Computed values

At the r2SCAN level, CaSnB12 (calcium tin boride) (#225) shows a shear modulus of 85.4 GPa, a Young's modulus of 217 GPa, a Poisson ratio of 0.27, a density of 3.31 g/cm³, a hydrostatic bulk modulus of 156 GPa and a universal anisotropy index of 3.4.

According to r2SCAN, YMg2 (Fd-3m) has a shear modulus of 24.3 GPa, a Young's modulus of 61.7 GPa, a Poisson ratio of 0.27, a density of 2.92 g/cm³, a hydrostatic bulk modulus of 44.4 GPa and a universal anisotropy index of 0.72.